BaLu2Te4 (No. 62), 300 K
functional: r2SCAN+rVV10
lattice thermal conductivity (a): 1.3 W/(m K)
lattice thermal conductivity (b): 2.6 W/(m K)
lattice thermal conductivity (c): 1.5 W/(m K)

Y2MnS4 (Fd-3m), at 600 K
functional: r²SCAN
lattice thermal conductivity: 3.5 W/(m K)
isotopically pure lattice thermal conductivity: 3.5 W/(m K)
lattice thermal conductivity in 100 nm grains: 2.1 W/(m K)
lattice thermal diffusivity: 2.1 mm²/s
isochoric heat capacity: 1.67 MJ/(m³ K)
heat capacity weighted anharmonic linewidth percent of frequency: 3.3

AgCrTeO6 (No. 9), 300 K
functional: r²SCAN
lattice thermal conductivity (a): 7.5 W/(m K)
lattice thermal conductivity (b): 7.1 W/(m K)
lattice thermal conductivity (c): 3.1 W/(m K)

Nd3RuO7 (Amm2), at 300 K
functional: r²SCAN
lattice thermal conductivity (a): 2.6 W/(m K)
lattice thermal conductivity (b): 1.6 W/(m K)
lattice thermal conductivity (c): 1.4 W/(m K)